Compound & Functional & Mean distance d_avg of the 4 nearest atoms from the Si site [Å] \\
\hline
HP-clinoenstatite magnesium metasilicate & GGA-PBEsol & 1.651 \\